Crystal; Symmetry; Case; Functional; Remark; ΔHf [eV atom⁻¹]
monoclinic PbPtO4; P2/m; -; WC; -; -0.7
orthorhombic Fe4Si3Ge3; C222; -; DFT-PBEsol; -; -0.4
orthorhombic NbWRu2Ni2; Imm2; -; TM; doubtful: it includes the strain energy of another functional's geometry; 0.0
rhombohedral perovskite LaNiO3; -; -; DFT-r2SCAN; -; -2.5
monoclinic Tl2RuCl2Br4; C2/m; -; SevenNet-l3i5 (machine-learned potential); -; -0.7
monoclinic PdV2AsTe; P2_1/m; -; DFT-PBEsol; -; -0.3
Cr2Nb2C3; C2/m; -; RPA@r²SCAN; -; -0.4
cubic Ti3Ir; Fm-3m; -; RPA@PBEsol; "not the ground state; doubtful: it includes the strain energy of another functional's geometry"; -0.5
Pt2Ga2Sn; P-3m1; -; PET-OMat-S (machine-learned potential); -; -0.5
Ba4Zn2N2AsP; Pm; -; DFT-PBEsol; -; -0.8
triclinic C20H14MnS10; P-1; -; r²SCAN+rVV10; -; 0.0
rhombohedral SnAsS3; R-3; -; rev-vdW-DF2; -; -0.2
orthorhombic Nb2Ni; Cmmm; Cmmm configuration; SevenNet-l3i5 (machine-learned potential); doubtful: it relaxed to a cell whose proportions differ from the given one's by over 8%; 0.0
Ti2S2SeTe; Cm; -; rev-vdW-DF2; -; -1.2
tetragonal ReCr8; I4/mmm; -; DFT-r2SCAN; -; 0.2
AuSnSb; P-43m; -; DFT-PBEsol; -; -0.1
tetragonal BaMgAuSi2; I-4m2; -; DFT-r2SCAN; -; -0.5
trigonal Hf3Sn2S3Se7; P3m1; -; DFT (LDA); doubtful: it includes the strain energy of another functional's geometry; -1.0
triclinic Ag2Ga2SSe3; P1; P1 atomic arrangement with 50% mixed pairs; DFT-PBEsol; -; -0.3
tetragonal VNi; P4/mmm; -; DFT-PBEsol; -; -0.2
Sc5Hf3As8; R-3m; -; r²SCAN+rVV10; doubtful: it includes the strain energy of another functional's geometry; -1.5
NaSnTe2; I4/mcm; -; DFT-PBEsol; -; -0.4
monoclinic NiMo2Si2; C2/m; -; DFT-r2SCAN; -; -0.4
tetragonal Zn8In; I4/mmm; -; PET-OMat-S (machine-learned potential); -; 0.0
Ti3Pd3Ge2Si; Imm2; -; SevenNet-l3i5 (machine-learned potential); -; -0.6
CaLaAuGa; F-43m; -; SCAN+rVV10; -; -0.8
hexagonal ZrPtIn; P-62m; -; DFT-r2SCAN; doubtful: it includes the strain energy of another functional's geometry; -0.9
rhombohedral La3Cu7Pd2; R-3m; -; PET-OMat-S (machine-learned potential); -; -0.3
HfTa3Zr4; Cmmm; -; DFT-PBEsol; -; 0.2
orthorhombic Mn5FeCo6; Cmmm; -; mBEEF; doubtful: it includes the strain energy of another functional's geometry; -0.2
hexagonal Pd4Co5Ni; P-6m2; -; DFT-PBEsol; -; 0.1
tetragonal Ba4Bi2S; I4/mmm; -; DFT (LDA); doubtful: it includes the strain energy of another functional's geometry; -1.2